{"compound": "Sc2TeS2", "space_group": "Fddd", "system": "(111) surface", "method": "r2SCAN meta-GGA", "specific surface energy [J/m2]": 0.5}